1. LiCuHfBr6 [R3]: SevenNet-0 (machine-learned potential) mean atomic volume 31.6 Å³ per atom
2. CdZnSnSe$_4$ [I$\bar{4}$], +1% (001) biaxial strain: r²SCAN (remark: without LO-TO splitting) maximum zone-center phonon frequency (no LO-TO splitting) 239 cm-1
3. Ag$_3$TiF$_7$ [R3m], +2% strain applied along the [11$\bar{2}$0] axis: r2SCAN+rVV10 strain energy 0.778 meV per atom, uniaxial stress (+ tensile, − compressive) 0.938 GPa
4. In$_6$AlAs$_6$Sb [R3m]: GGA-PBEsol mean atomic volume 28.3 Å³ per atom
5. In$_2$SbTe [P4/mmm]: r²SCAN formation energy from the elements -0.25 eV per atom
6. AlGa$_3$P$_2$As$_2$ [P3m1], at 4 GPa: GGA-PBEsol calculated band gap 0.96 eV
7. In4PN2Sb [P-4m2]: HSE mean atomic volume 21.9 Å³ per atom
8. LaInSe$_2$ [P2$_1$/m]: GGA-PBEsol mean atomic volume 25.8 Å³ per atom